Calculated properties

Calculations on an excess Sc atom in non-crystalline Si₃N₄ (charge q = +3, E_F − E_VBM = E_g/2, mean of the per-cell minimum-energy sites) with r²SCAN+rVV10 on r²SCAN geometries (remark: not checked against measurements; a learned potential made the glass; the guest binds to a flaw of the glass in some cells; the glass settled further in some cells) yield a heat of solution relative to bulk Sc of -0.55 eV and a dissolution energy with respect to a free Sc atom of -4.74 eV.
Calculations on the reaction H(surface) + 1/2 I2(g) → I(surface) + 1/2 H2(g) on H-terminated Ge(111) (one H per top Ge atom) with 4.8 H per nm² replaced by I (1.25 nm² supercell) with rev-vdW-DF2//r²SCAN+rVV10 (remark: r2SCAN+rVV10 missed its lab check on metals) yield a mean differential reaction energy over the range from zero to this coverage of -0.96 eV.
With r²SCAN+rVV10, we obtain for wurtzite Zn0.67Mg0.33O with Y on 8.33% of the cation sites and compensating vacancies on 4.17% of the cation sites (stress-free, one quasi-random Zn26Mg16Y4O48 cell, uniform polarization reversal through the layered hexagonal structure) (remark: includes an atom's hop to another site) a half the switched polarization along c of 78.4 μC/cm², a mean anion travel with respect to the cation sublattice of 1.160 Å and a path-averaged effective charge of an anion of -2.01 e.
With rev-vdW-DF2, we obtain for Mo adatom layer on the Si-terminated (112) face of tetragonal-phase MoSi₂ (supercell area of 1.24 nm²) a work function for an areal density of 6.5 adsorbates per nm² of 4.11 eV, an average net Bader charge on each adsorbate at 6.5 nm^-2 of 0.08 e, a work function for an areal density of 17.7 adsorbates per nm² of 4.44 eV, an average net Bader charge on each adsorbate at 17.7 nm^-2 of 0.05 e, a work function for an areal density of 19.4 adsorbates per nm² of 4.26 eV and an average net Bader charge on each adsorbate at 19.4 nm^-2 of 0.04 e.
With ωB97M-V//PBE0-D3(BJ), we obtain for the gas-phase reaction [BH2Et]2 → 2 BH2Et (remark: not checked against measurements) a ΔH_298K of dissociation of 130.3 kJ/mol, a Gibbs free energy of reaction at 298 K and 1 bar of 71 kJ/mol, a Gibbs free energy of reaction at 500 K and 1 bar of 30 kJ/mol and a Gibbs free energy of reaction at 700 K and 1 bar of -12 kJ/mol.
Calculations on an inhibitor layer of isopropanol (bound by iPrOH → C3H7O* + ½ H2) on clean Mo(110) (surface cell area 1.54 nm²) with RPBE//r²SCAN+rVV10 (remark: r2SCAN+rVV10 missed its lab check on layers' densities and losses; the full layer's count is a toss-up) yield a stepwise reaction energy per added molecule for a coverage increase from 3.3 to 3.9 molecules/nm² of -0.03 eV and a stepwise reaction energy per added molecule for a coverage increase from 3.9 to 4.6 molecules/nm² of 1.39 eV.
With r²SCAN+rVV10, we obtain for a single Pt atom on free-standing graphene with a 3-atom vacancy cluster (trivacancy) (remark: not checked against measurements; the atom falls into the opening, which then holds it; leaving the opening costs more) a through-plane migration barrier across the sheet from the landing site of 0.00 eV.
With ωB97M-V//ωB97X-D3(BJ), we obtain for gaseous NiMe2 (name: dimethylnickel) (remark: a ground state's spin is unsure; spin-contaminated) a C 2p weight in the hole orbital created by vertical ionization of 81 %, a Ni 3d weight in the hole orbital created by vertical ionization of 6 %, a C 2s weight in the hole orbital created by vertical ionization of 6 %, a proportion of the orbital losing an electron on vertical ionization that is not described by the free atoms' occupied shells of 5 % and an RMS radius of the orbital vacated by vertical ionization of 2.0 Å.